According to r2SCAN+rVV10, the (110) surface of K2CdGeS4 in I-42m (remark: about 2.5 eV more on a face of like energy) has an EA (semi-local DFT) of 0.87 eV and an ionization potential (semilocal DFT) of 3.86 eV.
According to r2SCAN+rVV10, a (100)-oriented surface of triclinic KSn(SO4)F in #2 has an EA (semi-local DFT) of 1.50 eV and an ionization potential (semilocal DFT) of 5.57 eV.